We ran HSE06 on the neutral carbon interstitial (C_i) in VNi2Zn (space group P4/mmm) (32-atom cell) and found that its density of states within about 0.4 eV of the Fermi level is 0.441 states/eV per atom.

When Ti2AlSn (space group P4/mmm) is calculated with HSE06, the density of states within about 0.4 eV of the Fermi level is 0.474 states/eV per atom.

When MnAuSe4 (space group P2/m) is calculated with MS0, the density of states within about 0.4 eV of the Fermi level is 0.220 states/eV per atom, the spin polarisation near the Fermi level is -70.42 % and the largest spin moment on one atom is 2.059 μB.

We ran HSE06 on Rh3CoAl4 (space group P4/mmm) and found that its density of states within about 0.4 eV of the Fermi level is 0.165 states/eV per atom, its spin polarisation near the Fermi level is 30.66 % and its largest spin moment on one atom is 1.368 μB.

We ran PBEsol on LaAuAs (space group P63/mmc) and found that its density of states within about 0.4 eV of the Fermi level is 0.664 states/eV per atom.

We ran HSE06 on substitutional zirconium on the scandium site (Zr_Sc) (4-fold site) in Sc8CS4 (space group R-3m) (3.12% Zr) and found that its density of states within about 0.4 eV of the Fermi level is 0.414 states/eV per atom.

We ran rev-vdW-DF2 on TaW3S5Se3 (space group P1) and found that its density of states within about 0.4 eV of the Fermi level is 0.265 states/eV per atom.

We ran r²SCAN+rVV10 on ScNiGa (space group Imma) and found that its density of states within about 0.4 eV of the Fermi level is 0.632 states/eV per atom.

We ran HSE06 on substitutional lead on the silver site (Pb_Ag) (next to 8 Ag, 3 Mg and 1 Y) in MgYAg6 (space group C2/m) (16.7% Pb) and found that its density of states within about 0.4 eV of the Fermi level is 0.307 states/eV per atom.

We ran r2SCAN on BaIr2Sn2 (space group Cmme) and found that its density of states within about 0.4 eV of the Fermi level is 0.559 states/eV per atom.

We ran r²SCAN+SOC on the neutral phosphorus vacancy (V_P) (site 2 of 3) in ordered NbAs0.375P0.625 (space group Cmm2) (32-atom cell) and found that its density of states within about 0.4 eV of the Fermi level is 0.354 states/eV per atom.

When Al4NPAs2 (space group Pmm2) is calculated with PBEsol, the density of states within about 0.4 eV of the Fermi level is 0.053 states/eV per atom.

When Au substituting for Ge in Sr2GeAsSb (space group P-1) (1 in 6) is calculated with r2SCAN, the density of states within about 0.4 eV of the Fermi level is 0.184 states/eV per atom.

When TiNb2C2 (space group C2/c) is calculated with OFR2, the density of states within about 0.4 eV of the Fermi level is 0.522 states/eV per atom.

When neutral titanium on the molybdenum site (Ti_Mo) (site 3 of 3) in TiMo3S6Se2 (space group Pm) (24-atom cell) is calculated with rVV10, the density of states within about 0.4 eV of the Fermi level is 0.602 states/eV per atom.

We ran SCAN+rVV10 on the neutral phosphorus vacancy (V_P) in AsP (space group P3m1) (36-atom cell) and found that its density of states within about 0.4 eV of the Fermi level is 0.198 states/eV per atom.

We ran BLYP on substitutional gold on the palladium site (Au_Pd) (8-fold site) in BaPd3Ga4 (space group P4/mmm) (16.7% Au) and found that its density of states within about 0.4 eV of the Fermi level is 0.470 states/eV per atom.

We ran PBEsol on Ti substituting for Y (site 2 of 2) in YSi3 (space group I4/mmm) (25% Ti) and found that its density of states within about 0.4 eV of the Fermi level is 0.459 states/eV per atom.

When the neutral gold vacancy (V_Au) (site 4 of 7) in Au14CuGe (space group Amm2) (32-atom cell) is calculated with r²SCAN+D3(BJ), the density of states within about 0.4 eV of the Fermi level is 0.313 states/eV per atom.

When neutral iridium on the silicon site (Ir_Si) in Ca2Ir3Si (space group R-3m) (24-atom cell) is calculated with optB86b-vdW, the density of states within about 0.4 eV of the Fermi level is 0.664 states/eV per atom.

When substitutional silver on the copper site (Ag_Cu) in Ba2Pd6CuP (space group R-3m) (1 in 4) is calculated with HSE06, the density of states within about 0.4 eV of the Fermi level is 0.254 states/eV per atom.

We ran r2SCAN on W substituting for Nb in NbIr (space group P4/mmm) (4.17% W) and found that its density of states within about 0.4 eV of the Fermi level is 0.759 states/eV per atom.

We ran HSE06 on neutral hafnium on the platinum site (Hf_Pt) (site 2 of 2) in ScHfPt4Si2 (space group Amm2) (32-atom cell) and found that its density of states within about 0.4 eV of the Fermi level is 0.252 states/eV per atom.

When substitutional lead on the gold site (Pb_Au) in NbAu2 (space group P6/mmm) (1 in 18) is calculated with r²SCAN+rVV10, the density of states within about 0.4 eV of the Fermi level is 0.569 states/eV per atom.

When ordered Zr0.25Ti0.75N (space group I4/mmm) is calculated with HSE06, the density of states within about 0.4 eV of the Fermi level is 0.343 states/eV per atom.

We ran r2SCAN on ScTiRh (space group P4/nmm) and found that its density of states within about 0.4 eV of the Fermi level is 0.851 states/eV per atom.

When substitutional indium on the tin site (In_Sn) in Ba2Sr3Ga5Sn (space group P-6m2) (1 in 4) is calculated with PBEsol (remark: doubtful), the density of states within about 0.4 eV of the Fermi level is 0.421 states/eV per atom.

We ran rVV10 on PtTa2Te2Se4 (space group C2/m) and found that its density of states within about 0.4 eV of the Fermi level is 0.199 states/eV per atom and its energy of mixing from PtTa2Se6 and PtTa2Te6 in the C2/m structure is -6.957 meV/atom.

When a neutral P vacancy (9-fold site) in NbCoP (space group P31m) (27-atom cell) is calculated with PBEsol, the density of states within about 0.4 eV of the Fermi level is 0.716 states/eV per atom.

When W is calculated with r2SCAN (remark: doubtful), the density of states within about 0.4 eV of the Fermi level is 0.516 states/eV per atom.

When a neutral Ni vacancy (site 2 of 2) in NbNi2 (space group P63/mmc) (36-atom cell) is calculated with HSE06, the density of states within about 0.4 eV of the Fermi level is 0.976 states/eV per atom.

We ran r2SCAN on substitutional bismuth on the tin site (Bi_Sn) in GeSi3C3Sn (space group Pm) (1 in 4) and found that its density of states within about 0.4 eV of the Fermi level is 0.069 states/eV per atom.